DFT results

additional tantalum atom in the amorphous Ta$_{75}$Si$_{25}$ matrix, relaxed from the largest voids, mean over sites by RPBE on r²SCAN geometries (remark: not checked against measurements; a learned potential made the glass) → solution energy (against bulk Ta) 1.43 eV
Σ85 (920)[001] symmetric tilt grain boundary in fcc Al by RPBE (remark: not checked against measurements) → work of separation 1.34 J/m²
gaseous RuH2Cl2⁻, doublet, anion of: dichlorodihydridoruthenium by ωB97X-D3(BJ) → zero-point energy 0.440 eV, lowest harmonic wavenumber 104 cm-1, highest harmonic wavenumber 2283 cm-1
dangling bond on oxygen bridging two aluminum atoms, with hydrogen introduced, near the interface of an amorphous Al$_{2}$O$_{3}$ film on a single layer of WSe$_{2}$, 1.5 Å into the amorphous Al2O3 from interface 1 by r²SCAN+rVV10 (remark: one site in one model; a lower structure may be missing; not checked against measurements) → passivation reaction energy (negative if exothermic) exchanging atoms with H2 molecules (Fermi level at mid-gap of monolayer WSe2) -0.40 eV
wurtzite AlN alloyed with Mg and Si at 8.33% and 8.33% of the cation sites, respectively, (0001) film at -2% biaxial strain, one quasi-random Al40Mg4Si4N48 cell, single domain by DFT-LDA (remark: not checked against measurements) → elastic constant C11 416 GPa, elastic constant C12 169 GPa, elastic constant C13 115 GPa, elastic constant C33 408 GPa, elastic constant C44 102 GPa
tetragonal (P42/nmc) ZrO2 with Gd on 3.12% of the cation sites and Ta on 3.12% of the cation sites, stress-free, one quasi-random Zr30GdTaO64 cell by GGA-PBEsol (remark: not checked against measurements) → mean optical permittivity 5.57
SiH$_{2}$Br on Mo(110) by rev-vdW-DF2 (remark: this method missed its lab check; some starts fell apart, so it may be short-lived) → formation energy (against SiH4(g), HBr(g) and H2(g)) -2.99 eV
gaseous GaH3(AsH3)⁺, doublet, cation of: (arsine)trihydridogallium by ωB97X-D3(BJ) → zero-point energy 1.171 eV, lowest harmonic wavenumber 67 cm-1, highest harmonic wavenumber 2397 cm-1